Calculated properties

GeI3 (space group R-3, no. 148), scheme: MBD-FI, parts: molecules by HSE06+TS (on r²SCAN+rVV10's structures) -> crystal lattice energy calculated with HSE06+vdW(TS) 106.4 kJ/mol